First-principles data

Nb₂CSi (R3̄m) by DFT (PBEsol) => N(E) within ~0.2 eV of EF 0.681 states/eV per atom, average electron speed at the Fermi level 4.832 10⁵ m/s